Computed values

GGA-PBEsol run on CsCuCdS2 in Cmme, at the lattice parameters of CsCuCdSe2 (remark: without LO-TO splitting) finished: ω_max(Γ) = 380 cm-1
rVV10 run on HfZrSnSe6 in P312, -1.5% biaxial strain in the (0001) plane, other dimensions held (remark: without LO-TO splitting) finished: ω_max(Γ) = 225 cm-1
r²SCAN run on BaSr5Si2O10 in Fmm2, biaxially strained by -2.4% in the (001) plane (remark: without LO-TO splitting) finished: ω_max(Γ) = 952 cm-1
r²SCAN run on MgTaRu2 in P4/mmm (remark: without LO-TO splitting) finished: ω_max(Γ) = 328 cm-1
EAM (force field) run on MgTi2Cu3 in P4/mmm (remark: doubtful: it relaxed to a cell whose proportions differ from the given one's by over 8%; without LO-TO splitting) finished: ω_max(Γ) = 265 cm-1
GGA-PBEsol run on YSc2In2N5 in R-3m, biaxially strained by -1.5% in the (0001) plane (remark: without LO-TO splitting) finished: ω_max(Γ) = 617 cm-1
HSE run on LuMoO4Br in P-1, uniaxial strain ε = -1.6% along [001] (remark: without LO-TO splitting) finished: ω_max(Γ) = 992 cm-1
GGA-PBEsol run on La2FeZnO6 in R-3, pressure: 10 GPa (remark: without LO-TO splitting) finished: ω_max(Γ) = 742 cm-1